Simulation summary

Calculations on Ni on B's site in cubic BAs [F-43m] (charge +1) with r²SCAN (remark: rough, as its electronic state depends on the k-points) yield a Ni off-site displacement Δr of 0.16 angstrom.